DFT results

Compound, Case, Method, Remark, ¹¹⁵In C_Q [MHz]
amorphous InGaZnO4 of low density (4.75 g/cm³), "In atom (bonded to 4 O; to 5 O without the defect; 2.17 Å from the defect) at an O vacancy (charge +2; the missing O was bonded to 1 In, 1 Ga and 1 Zn; nearest metals Zn at 1.9 Å, In at 2.2 Å, Ga at 2.5 Å, Ga at 3.2 Å and Ga at 3.3 Å)", LAK on r²SCAN geometries, "such values missed their lab check, which had only other elements; a learned potential made the glass", -206